1. tetragonal HfZr4Zn3 (space group P4/mmm): DFT-r2SCAN unscreened Drude plasma energy 3.06 eV, minimum principal-axis bare plasma energy ħω_p,min 1.37 eV, lowest bulk plasmon energy 15.64 eV, opaque-surface solar absorptance α_sol 44 %, visible transmittance T_vis at a film thickness of 10 nm 21 %, energy width ΔE of the hyperbolic window 0.00 eV
2. cubic Nb6RuPt (space group Pm-3): DFT-r2SCAN unscreened Drude plasma energy 3.79 eV, lowest bulk plasmon energy 22.00 eV, −Re(ε)/Im(ε) at a wavelength of 633 nm 0.23, opaque-surface solar absorptance α_sol 32 %, visible transmittance T_vis at a film thickness of 10 nm 11 %, mean ε2 over 800–2500 nm (interband only, no Drude term) 69
3. monoclinic La3Sc7Pt4 (space group C2/m): DFT-r2SCAN unscreened Drude plasma energy 2.04 eV, minimum principal-axis bare plasma energy ħω_p,min 1.82 eV, lowest bulk plasmon energy 11.97 eV, −Re(ε)/Im(ε) at a wavelength of 633 nm 0.23, opaque-surface solar absorptance α_sol 42 %, visible transmittance T_vis at a film thickness of 10 nm 29 %
4. cubic V6PdSi (space group Pm-3): DFT-r2SCAN unscreened Drude plasma energy 3.09 eV, lowest bulk plasmon energy 17.74 eV, −Re(ε)/Im(ε) at a wavelength of 633 nm 0.43, opaque-surface solar absorptance α_sol 33 %, visible transmittance T_vis at a film thickness of 10 nm 16 %, mean ε2 over 800–2500 nm (interband only, no Drude term) 64
5. Au4Zn (space group I4/m): DFT-r2SCAN unscreened Drude plasma energy 8.74 eV, minimum principal-axis bare plasma energy ħω_p,min 8.55 eV, −Re(ε)/Im(ε) at a wavelength of 633 nm 4.7, opaque-surface solar absorptance α_sol 18 %, visible transmittance T_vis at a film thickness of 10 nm 58 %, energy width ΔE of the hyperbolic window 0.00 eV
6. orthorhombic W2CrAl (space group Immm): DFT-r2SCAN unscreened Drude plasma energy 2.54 eV, minimum principal-axis bare plasma energy ħω_p,min 2.05 eV, lowest bulk plasmon energy 22.58 eV, opaque-surface solar absorptance α_sol 44 %, visible transmittance T_vis at a film thickness of 10 nm 14 %, energy width ΔE of the hyperbolic window 0.00 eV
7. tetragonal Ta3Au4 (space group I4/mmm): DFT-r2SCAN unscreened Drude plasma energy 3.36 eV, minimum principal-axis bare plasma energy ħω_p,min 1.84 eV, lowest bulk plasmon energy 12.85 eV, opaque-surface solar absorptance α_sol 46 %, visible transmittance T_vis at a film thickness of 10 nm 25 %, energy width ΔE of the hyperbolic window 0.00 eV
8. CrNi6Zn (space group P4/mmm): DFT-r2SCAN unscreened Drude plasma energy 3.45 eV, minimum principal-axis bare plasma energy ħω_p,min 2.67 eV, lowest bulk plasmon energy 11.65 eV, −Re(ε)/Im(ε) at a wavelength of 633 nm 0.57, opaque-surface solar absorptance α_sol 31 %, visible transmittance T_vis at a film thickness of 10 nm 15 %
9. Ti2WGe6 (space group C222): DFT-r2SCAN unscreened Drude plasma energy 3.56 eV, minimum principal-axis bare plasma energy ħω_p,min 3.33 eV, lowest bulk plasmon energy 19.15 eV, opaque-surface solar absorptance α_sol 45 %, visible transmittance T_vis at a film thickness of 10 nm 15 %, energy width ΔE of the hyperbolic window 0.00 eV
10. tetragonal Ba2In3Ga5 (space group P-4m2): DFT-r2SCAN unscreened Drude plasma energy 4.25 eV, minimum principal-axis bare plasma energy ħω_p,min 2.60 eV, lowest bulk plasmon energy 11.29 eV, −Re(ε)/Im(ε) at a wavelength of 633 nm 0.06, opaque-surface solar absorptance α_sol 37 %, visible transmittance T_vis at a film thickness of 10 nm 18 %
11. orthorhombic BaMgAgGa2 (space group Imm2): DFT-r2SCAN unscreened Drude plasma energy 4.26 eV, minimum principal-axis bare plasma energy ħω_p,min 4.14 eV, lowest bulk plasmon energy 10.97 eV, opaque-surface solar absorptance α_sol 41 %, visible transmittance T_vis at a film thickness of 10 nm 19 %, energy width ΔE of the hyperbolic window 0.00 eV
12. cubic MnRuIrSn (space group F-43m): DFT-r2SCAN unscreened Drude plasma energy 4.10 eV, lowest bulk plasmon energy 20.84 eV, opaque-surface solar absorptance α_sol 50 %, visible transmittance T_vis at a film thickness of 10 nm 26 %, mean ε2 over 800–2500 nm (interband only, no Drude term) 17